Q: What does DFT-r2SCAN give for Cd_Hg (site 5 of 5) in monoclinic Hg₅SeTe₄ (Cm) (1-in-15 replacement)?
A: The lattice parameter a is 7.956 angstrom, the length of lattice vector b is 4.594 angstrom, the c is 18.94 angstrom, the ⟨dNN⟩ (dopant site, 4-fold coordination) is 2.829 angstrom and the ΔV_atom/V_atom is -0.043 %.

Q: What does DFT-PBEsol give for tetragonal RhNiCu₂ (I4̄m2)?
A: The lattice parameter a is 3.634 angstrom, the c is 7.119 angstrom, the mass density is 10.20 g/cm3, the ⟨dNN⟩ is 2.543 angstrom and the shortest interatomic contact is 2.543 angstrom.

Task: estimate the DFT-r2SCAN result for trigonal Ti₂Ni₃Cu (P3̄m1).
Answer: lattice parameter a 4.145 angstrom, c 4.995 angstrom, mass density 7.492 g/cm3, ⟨dNN⟩ 2.451 angstrom and shortest interatomic contact 2.428 angstrom

Q: What does rVV10 give for triclinic MgGeF₄ (P1)?
A: The lattice parameter a is 4.783 angstrom, the length of lattice vector b is 5.611 angstrom, the c is 7.213 angstrom, the mass density is 3.420 g/cm3, the ⟨dNN⟩ is 1.945 angstrom and the average interlayer spacing is 6.257 angstrom.

Task: estimate the DFT-r2SCAN result for tetragonal Cd₄ZnS₅ (I4̄).
Answer: lattice parameter a 9.136 angstrom and c 5.794 angstrom

Q: What does r2SCAN+D3(BJ) give for monoclinic Sn₂Pt₂S₅Se₃ (Pm)?
A: The lattice parameter a is 6.328 angstrom, the length of lattice vector b is 3.661 angstrom and the c is 11.56 angstrom.

Q: What does DFT-r2SCAN give for LaY2Cu (P4/mmm)?
A: The lattice parameter a is 3.498 angstrom, the c is 9.213 angstrom, the mass density is 5.600 g/cm3, the ⟨dNN⟩ is 3.118 angstrom and the shortest interatomic contact is 2.992 angstrom.

Task: estimate the r2SCAN+rVV10 result for Co substituting for Bi (next to 6 Te) in Bi3Te2S (P-3m1) (1 in 18).
Answer: lattice parameter a 4.288 angstrom, c 23.64 angstrom, ⟨dNN⟩ (dopant site, 6-fold coordination) 2.674 angstrom and ΔV_atom/V_atom -2.219 %

Q: What does DFT-r2SCAN give for Au_Ni in hexagonal Zr₅NiSb₃ (P6₃/mcm) (1-in-4 replacement)?
A: The lattice parameter a is 8.639 angstrom, the c is 5.813 angstrom, the ⟨dNN⟩ (dopant site, 8-fold coordination) is 2.822 angstrom and the ΔV_atom/V_atom is 1.086 %.

Task: estimate the DFT-r2SCAN result for rhombohedral BaSrSeTe (R3m).
Answer: lattice parameter a 4.711 angstrom, c 23.20 angstrom, mass density 4.822 g/cm3, ⟨dNN⟩ 3.277 angstrom and shortest interatomic contact 3.224 angstrom

Task: estimate the DFT-r2SCAN result for monoclinic Rb₂CaThSe₄ (P2/m).
Answer: lattice parameter a 7.495 angstrom, length of lattice vector b 4.385 angstrom and c 8.330 angstrom

Task: estimate the DFT-r2SCAN result for Ti3NbAl2C2 (P3m1).
Answer: lattice parameter a 3.059 angstrom and c 13.83 angstrom

Task: estimate the DFT-PBEsol result for orthorhombic MnO₂ (Pnnm).
Answer: lattice parameter a 4.334 angstrom, length of lattice vector b 4.405 angstrom and c 2.829 angstrom

Task: estimate the DFT-PBEsol result for Dy_Lu in scheelite LuVO₄ (25% Dy-doped).
Answer: lattice parameter a 4.968 angstrom, c 10.99 angstrom, ⟨dNN⟩ (dopant site, 8-fold coordination) 2.341 angstrom and ΔV_atom/V_atom 1.033 %

Task: estimate the DFT-r2SCAN result for triclinic Y₆P₃TeSe₂ (P1̄).
Answer: lattice parameter a 4.059 angstrom, length of lattice vector b 8.270 angstrom and c 9.210 angstrom

Task: estimate the DFT-r2SCAN result for Pb_Al (site 3 of 3) in tetragonal HfNi₄Al₃ (P4/mmm) (1-in-12 replacement).
Answer: lattice parameter a 4.207 angstrom, c 5.967 angstrom, ⟨dNN⟩ (dopant site, 8-fold coordination) 2.656 angstrom and ΔV_atom/V_atom 2.653 %

Task: estimate the DFT-r2SCAN result for Pb substituting for P (site 1 of 3) in SrP2 (P21/c) (1 in 24).
Answer: lattice parameter a 6.200 angstrom, length of lattice vector b 12.02 angstrom, c 7.556 angstrom, ⟨dNN⟩ (dopant site, 2-fold coordination) 2.621 angstrom and ΔV_atom/V_atom 2.264 %

Q: What does DFT-r2SCAN give for Ba_K (8-fold site) in orthorhombic K₂P₃ (Fddd) (1-in-16 replacement)?
A: The lattice parameter a is 8.301 angstrom, the length of lattice vector b is 14.84 angstrom, the c is 18.57 angstrom, the ⟨dNN⟩ (dopant site, 8-fold coordination) is 3.384 angstrom and the ΔV_atom/V_atom is -0.811 %.

Q: What does DFT-r2SCAN give for triclinic SnSi₆CGe₆ (P1)?
A: The lattice parameter a is 3.849 angstrom, the length of lattice vector b is 8.574 angstrom and the c is 9.472 angstrom.

Q: What does DFT-r2SCAN give for rhombohedral Ba₄Zn₂In (R3̄m)?
A: The lattice parameter a is 5.854 angstrom, the c is 28.56 angstrom, the mass density is 4.672 g/cm3, the ⟨dNN⟩ is 3.537 angstrom and the shortest interatomic contact is 3.528 angstrom.

Q: What does DFT-r2SCAN give for Zn_Al (site 2 of 2) in rhombohedral Ga₂AlAs₃ (R3) (1-in-4 replacement)?
A: The lattice parameter a is 6.899 angstrom, the c is 19.84 angstrom, the ⟨dNN⟩ (dopant site, 4-fold coordination) is 2.440 angstrom and the ΔV_atom/V_atom is -0.337 %.

Q: What does DFT-r2SCAN give for Sn_Ge in tetragonal Zr₃GeO₈ (I4̄2m) (1-in-4 replacement)?
A: The lattice parameter a is 5.038 angstrom, the c is 10.50 angstrom, the ⟨dNN⟩ (dopant site, 4-fold coordination) is 1.950 angstrom and the ΔV_atom/V_atom is 1.024 %.

Q: What does DFT-r2SCAN give for Na2CdSnCl6 (R3)?
A: The lattice parameter a is 6.955 angstrom and the c is 18.79 angstrom.

Task: estimate the DFT-PBEsol result for Sn_Ni in L10 NiFe (12.5% Sn-doped).
Answer: lattice parameter a 2.494 angstrom, c 3.642 angstrom, ⟨dNN⟩ (dopant site, 12-fold coordination) 2.590 angstrom and ΔV_atom/V_atom 5.018 %